DFT results

We ran DFT-PBEsol on B$_{5}$PAs$_{3}$Sb (space group R3m, No. 160) (-1% (0001) biaxial strain) and found that its calculated bandgap energy is 0.25 eV.
We ran LAK on Zn$_{3}$CuBa (space group Pm-3m, No. 221) (fixed BaPtZn$_{3}$ cell) and found that its calculated bandgap energy is 0.00 eV.